Computed values

Q: What does DFT-r2SCAN give for YLiSSe (R3m, no. 160)?
A: The effective mass of electrons is 0.46 mₑ.

Task: estimate the DFT-r2SCAN result for Zn4Hg4Se5S3 (P1, no. 1).
Answer: effective mass of electrons 0.07 mₑ

Q: What does DFT-r2SCAN give for Si3GeSn2 (I-4m2, no. 119)?
A: The effective mass of electrons is 0.10 mₑ.

Q: What does DFT-r2SCAN give for In2CuAgSe3S (P1, no. 1) (remark: doubtful: the gap is so narrow that the bands may be inverted)?
A: The effective mass of electrons is 0.05 mₑ.